First-principles data

Crystal	System	Theory	Remark	⁷¹Ga NMR quadrupolar coupling parameter C_Q [MHz]	Asymmetry parameter η of the electric field gradient tensor
amorphous gallium zinc oxide with an atomic Ga:Zn ratio of 2:1	Ga atom (bonded to 4 O; 2.27 Å from the defect) at an O vacancy with one H 2.5 Å away (charge -1; as H on metal; the missing O was bonded to 2 Ga and 2 Zn; the metals nearest to the vacant site are Zn at 1.6 Å, Ga at 2.1 Å, Ga at 2.2 Å, Zn at 2.4 Å and Ga at 3.6 Å)	r²SCAN	such values missed their lab check; a learned potential made the glass; metals trap two of the electrons; the sign means little, as η is near 1	10.8	0.97